Computed values

The (010) surface of Cs2Li3At5 (C2/m) (9.6 Å film) was studied in HSE06 hybrid DFT, where its electron affinity (EA) equals 2.13 eV.
The (100) surface of RbBaBr3 (Pmmn) (9.8 Å film) was studied in DFT-LDA, where its electron affinity (EA) equals 2.58 eV.
Within HSE06 hybrid DFT, ScSb(11-20) surface (No. 194) (4.1 Å film) (remark: doubtful: this k-mesh is coarse for a metal) is found to have an electron affinity (EA) of 4.65 eV.
A (11-20)-cut slab of AlZnPS (about 13 Å thick (on the ordered crystal's own axes), with N for the outermost P) was studied in optB86b-vdW, where its electron affinity (EA) equals 3.79 eV.
Within DFT (PBEsol), the (11-20) surface of La2FePdO6 (R-3) (5.6 Å film) (remark: not the ground state) is found to have an electron affinity (EA) of 4.75 eV.
NiPtSr2O6(11-20) surface (No. 148) (5.6 Å film) was studied in r2SCAN meta-GGA, where its electron affinity (EA) equals 4.89 eV.
Within HSE06 hybrid DFT, a sheet of ScInSnF6 (P3) (2 layers) (remark: doubtful) is found to have an electron affinity (EA) of 4.80 eV.
Within DFT (PBEsol), FrAsH(010) surface (No. 12) (11.5 Å film) is found to have an electron affinity (EA) of 1.94 eV.
GaZnAgTe3(010) surface (No. 8) (6.5 Å film) was studied in r2SCAN meta-GGA, where its electron affinity (EA) equals 4.00 eV.
A 2D sheet of V2MgO2F8 (No. 12) (3 layers) was studied in HISS, where its electron affinity (EA) equals 5.55 eV.
Within HISS, a 2D sheet of PbGe2Br6 (No. 12) (2 layers) is found to have an electron affinity (EA) of 4.03 eV.
Pb5SSe3Te(010) surface (No. 8) (4.3 Å film) was studied in HSE06 hybrid DFT, where its electron affinity (EA) equals 3.02 eV.